Computed values

Compound & Space group & System & Functional & Remark & Result \\
\hline
scheelite-type VYO4 & I41/a & mobile electrons & HSE06 + SOC & - & Seebeck coefficient at 900 K (doping 1e+18 per cm³) -855 μV/K; Seebeck coefficient at 900 K (doping 1e+19 per cm³) -657 μV/K; Seebeck coefficient at 900 K (doping 1e+20 per cm³) -459 μV/K; Seebeck coefficient at 900 K (doping 1e+21 per cm³) -261 μV/K \\
Gd2W4O15 & P21/c & - & r2SCAN meta-GGA & - & rms displacement along one axis at 0 K (Gd) 0.033 Å; rms displacement along one axis at 0 K (W) 0.032 Å; rms displacement along one axis at 0 K (O) 0.065 Å \\
BaUO4 (barium uranium oxide) & Pbcm & - & r2SCAN meta-GGA & - & computed least direct gap with spin-orbit coupling 1.87 eV \\
Ag5Co2F12 (silver cobalt fluoride) & C2/m & - & PBEsol+U & - & strongest infrared line 557 cm-1; strongest infrared line's intensity 1065 km/mol; total infrared intensity 4276 km/mol; highest polar longitudinal frequency 603 cm-1 \\
GeTeSe & P1 & - & r²SCAN+rVV10 and r²SCAN & signs depend on the cell's orientation & piezoelectric strain coefficient (d21) 0.8 pC/N; piezoelectric strain coefficient (d22) -3.2 pC/N; piezoelectric strain coefficient (d23) -16.1 pC/N; piezoelectric strain coefficient (d24) 18.6 pC/N; piezoelectric strain coefficient (d25) -29.8 pC/N; piezoelectric strain coefficient (d26) 13.5 pC/N \\
TiNiTeO6 & P-31c & - & r²SCAN+U and HSE06 & - & electronic permittivity 4.48; ionic permittivity 10.8; refractive index 2.12; birefringence 0.275; reflectance below the gap 0.128; electronic polarisability 12.6 Å³ per formula unit \\
Cu4Ga3AlSe8 (copper gallium aluminum selenide) & P1 & - & r2SCAN meta-GGA & - & electronic permittivity 8.77; ionic permittivity 2.25; refractive index 2.96; birefringence 0.009; reflectance below the gap 0.245; electronic polarisability 60.0 Å³ per formula unit \\
RhSnTe (rhodium tin telluride) & P21/c & - & HSE06 + SOC & - & undoped Seebeck coefficient (third, 300 K) -386 μV/K; undoped Seebeck coefficient (third, 600 K) -8 μV/K; undoped Seebeck coefficient (third, 900 K) 8 μV/K \\